First-principles data

[HSE06] hexagonal BN, vacancy on the N sublattice next to a Si atom occupying a B lattice site, at the measured lattice, charge -1, spin 1/2, about C2 symmetry, nucleus: B with 2 N at 1.43 to 1.48 Å and 1 Si at 1.96 Å, 1.96 Å from the atom with the most spin, mean of 2 alike (remark: in a test radical the isotropic part was over 25% off the all-electron value): isotropic component of the boron-11 hyperfine interaction = 26.8 MHz, b(¹¹B) (A∥ = a + 2b) = 12.1 MHz